Compound	Space group	Method	Result
TiNb2CN2	P3m1	PET-OMat-S (machine-learned potential)	isotropic shear modulus μ (Hill approximation) 138.6 GPa; polycrystalline Young's modulus (Hill) 354.3 GPa; elastic modulus C11 473.8 GPa; elastic modulus C12 151.9 GPa; elastic modulus C13 123.2 GPa; elastic modulus C33 669.4 GPa
HgZnSe2	Cm, no. 8	PBEsol	isotropic shear modulus μ (Hill approximation) 20.03 GPa; polycrystalline Young's modulus (Hill) 53.81 GPa; Hill-averaged Poisson ratio 0.344; longitudinal sound speed in the polycrystalline material 3.479 km/s; vt (polycrystal) 1.699 km/s; Debye temperature (elastic) 193.4 K
MoRh2Cu	I4/mmm	MACE-MPA-0 (machine-learned potential)	isotropic shear modulus μ (Hill approximation) 105.3 GPa; polycrystalline Young's modulus (Hill) 276.0 GPa; elastic modulus C11 341.6 GPa; elastic modulus C12 207.7 GPa; elastic modulus C13 195.7 GPa; elastic modulus C33 306.7 GPa
SnHg2Zn2Te5	R3m, no. 160	PET-MAD-S 1.6 (machine-learned potential)	isotropic shear modulus μ (Hill approximation) 11.02 GPa; polycrystalline Young's modulus (Hill) 30.10 GPa; elastic modulus C11 56.19 GPa; elastic modulus C12 27.09 GPa; elastic modulus C13 25.54 GPa; elastic modulus C33 69.13 GPa
RaPtBr6	R-3m, no. 166	PET-MAD-S 1.6 (machine-learned potential)	isotropic shear modulus μ (Hill approximation) 10.55 GPa; polycrystalline Young's modulus (Hill) 27.13 GPa; elastic modulus C11 25.14 GPa; elastic modulus C12 12.49 GPa; elastic modulus C13 18.40 GPa; elastic modulus C33 62.01 GPa
MgZn3STe3	Pmm2, no. 25	PBEsol	isotropic shear modulus μ (Hill approximation) 20.81 GPa; polycrystalline Young's modulus (Hill) 54.80 GPa; Γ-point frequency of the computational cell's topmost phonon branch 284.4 cm-1; Hill-averaged Poisson ratio 0.317; longitudinal sound speed in the polycrystalline material 3.962 km/s; vt (polycrystal) 2.052 km/s
CoNiCuAl2	P3m1, no. 156	PET-OMat-S (machine-learned potential)	isotropic shear modulus μ (Hill approximation) 54.87 GPa; polycrystalline Young's modulus (Hill) 145.1 GPa; elastic modulus C11 218.2 GPa; elastic modulus C12 110.7 GPa; elastic modulus C13 75.27 GPa; elastic modulus C33 265.2 GPa
ZrP2O6F2	P-3m1, no. 164	rVV10	isotropic shear modulus μ (Hill approximation) 29.30 GPa; polycrystalline Young's modulus (Hill) 69.87 GPa; elastic modulus C11 162.5 GPa; elastic modulus C12 54.58 GPa; elastic modulus C13 18.53 GPa